compound	space group	method	result
ReNCl2	Imm2, orthorhombic	rev-vdW-DF2	crystallographic density D_x 5.80 g/cc; formation energy ΔE_cp relative to the most competing phases 180 meV per atom
RbBiO2	C2/c, monoclinic	r2SCAN	crystallographic density D_x 6.34 g/cc; cohesive energy 3.64 eV/atom
Mn3Ru3BAs2	P-62m	r2SCAN	atomic volume 13.1 Å3/atom
Y3CHSe2	P6_3/mmc, hexagonal	DD-r²SCANH with spin-orbit coupling	DD-r²SCANH E_g(min. direct) − E_g(fundamental) 0.20 eV